DFT results

Task: estimate the r2SCAN+rVV10 result for a gain peak (mostly the twist of NH2 bonded to two Si) in the infrared difference spectrum (after less before, reacting groups only, field normal to the surface, 20 cm-1 line width) of the step N-H* + MoCl5 → N-MoCl4* + HCl on (0001) face of beta-Si$_{3}$N$_{4}$ carrying 6.0 NH$_{2}$ sites and 6.0 NH sites per nm² (1.5 nm² surface cell) (remark: not checked against measurements; other bonds also changed, which the equation doesn't show; the product may have lower forms).
Answer: infrared intensity per cell of a single line as high as the gain peak 65 km/mol

Task: estimate the r2SCAN+rVV10 result for a gain peak (mostly the O-H stretch of weakly hydrogen-bonded OH bonded to two Zn) in the infrared difference spectrum (after less before, reacting groups only, field normal to the surface, 20 cm-1 line width) of the step O-H* + MoO2Cl2 → O-MoO2Cl* + HCl on amorphous InGaZnO$_{4}$ surface model (OH coverage = 6.9 nm⁻²) (1.2 nm² surface cell) (remark: not checked against measurements; one small patch, and a learned potential made the glass; the product may have lower forms).
Answer: infrared intensity per cell of a single line as high as the gain peak 48 km/mol

Task: estimate the r2SCAN+rVV10 result for a gain peak (mostly the Si-H stretch of SiH bonded to three Si) in the infrared difference spectrum (after less before, reacting groups only, field normal to the surface, 20 cm-1 line width) of the step PH3(g) → PH2* + H* (at the two atoms of one dimer (bare Si and bare Si)) on clean Si$_{0.75}$Ge$_{0.25}$(001)-(2×1) surface (2.4 nm² surface cell) (remark: not checked against measurements; the product may have lower forms).
Answer: infrared intensity per cell of a single line as high as the gain peak 12 km/mol

Q: What does r2SCAN+rVV10 give for a gain peak (mostly the scissor of NH2 bonded to Si) in the infrared difference spectrum (after less before, reacting groups only, field normal to the surface, 20 cm-1 line width) of the step NH3(g) → NH2* + H* (at two bonded surface atoms (bare Si and bare Si)) on otherwise H-covered Si(110) (1.3 nm² cell) (remark: not checked against measurements; the product may have lower forms)?
A: The infrared intensity per cell of a single line as high as the gain peak is 6.7 km/mol.

Q: What does r2SCAN+rVV10 give for a gain peak (mostly the C-H stretch of CH bonded to two C and Ru; the higher in wavenumber of 2 such) in the infrared difference spectrum (after less before, reacting groups only, field normal to the surface, 20 cm-1 line width) of the step RuCp2 → Ru(C5H5)* + C5H5* on clean (0001) surface of ruthenium (1.0 nm² surface cell) (remark: not checked against measurements; the product may have lower forms)?
A: The infrared intensity per cell of a single line as high as the gain peak is 2.0 km/mol.

Task: estimate the r2SCAN+rVV10 result for a gain peak (mostly the antisymmetric Si-O stretch of O bonded to two Si) in the infrared difference spectrum (after less before, reacting groups only, field normal to the surface, 20 cm-1 line width) of the step O-SiMe3* + SiH(NMe2)3 → O-SiH(NMe2)2* + SiMe3(NMe2) (earlier: SiMe3(NMe2) binds at O-H and loses NMe2 as HNMe2) on (101)-oriented alpha-cristobalite SiO$_{2}$ with 4.9 Q3 Si-OH surface sites per nm² (1.6 nm² surface cell) (remark: not checked against measurements; the product may have lower forms).
Answer: infrared intensity per cell of a single line as high as the gain peak 200 km/mol

Task: estimate the r2SCAN+rVV10 result for a gain peak (mostly the umbrella of CH3 bonded to Si; the higher in wavenumber of 2 such) in the infrared difference spectrum (after less before, reacting groups only, field normal to the surface, 20 cm-1 line width) of the step O-H* + SiMe3(NMe2) → O-SiMe3* + HNMe2 on hydroxylated bixbyite-type Y$_{2}$O$_{3}$(111) (3.1 bridging OH nm⁻²) (1.9 nm² surface cell) (remark: not checked against measurements; the product may have lower forms).
Answer: infrared intensity per cell of a single line as high as the gain peak 10 km/mol

Task: estimate the r2SCAN+rVV10 result for a gain peak (mostly the O-H stretch of weakly hydrogen-bonded OH bonded to two Al) in the infrared difference spectrum (after less before, reacting groups only, field normal to the surface, 20 cm-1 line width) of the step O-SiMe3* + TiCl4 → O-TiCl3* + SiMe3Cl (earlier: SiMe3(NMe2) binds at O-H and loses NMe2 as HNMe2) on hydroxylated α-Al2O3(0001), with 15.3 bridging OH per nm² (1.4 nm² cell) (remark: not checked against measurements; the product may have lower forms).
Answer: infrared intensity per cell of a single line as high as the gain peak 46 km/mol